DFT results

[r2SCAN on HSE06 geometries] hexagonal La2O3 (P-3m1), Cu on La's site, charge -1, spin 1/2, about Cs symmetry, nucleus: La with 7 O at 2.36 to 2.82 Å, 4.03 Å from the atom with the most spin, mean of 2 alike (remark: hardly checked against measurements for such a metal; the isotropic part lacks core polarization): A_iso(¹³⁹La) = 12.1 MHz, axial component T of the ¹³⁹La A-tensor (A∥ = a_iso + 2T) = 2.57 MHz